Calculated properties

compound & case & theory & remark & diffusion barrier at -1.5% volume change under isotropic (hydrostatic) strain [eV] & diffusion barrier at +1.5% volume change under isotropic (hydrostatic) strain [eV] & activation energy for migration in the most favorable orientation, (001) biaxial strain of -2% [eV] & activation energy for migration in the most favorable orientation, (001) biaxial strain of +2% [eV] & migration energy at -1% strain under uniaxial stress along [110], most favorable orientation [eV] & migration energy at +1% strain under uniaxial stress along [110], most favorable orientation [eV] \\
\hline
magnesium oxide & migration of the Pt interstitial, path: the lowest for long-range travel, charge 0 & r²SCAN & not checked against measurements & 0.916 & 0.904 & 0.875 & 1.051 & 0.872 & 1.007 \\